According to r2SCAN+rVV10, MnGeSi2N5 (#11) has a magnetic moment of 0.00 μB/atom. At the r2SCANh level, W2O5I2 (#15) shows a magnetic moment of 0.00 μB/atom. According to r2SCAN+rVV10, ScTaF8 (#4) has a magnetic moment of 0.00 μB/atom. At the r2SCAN meta-GGA level, Ta5Ge (#165) shows a magnetic moment of 0.00 μB/atom.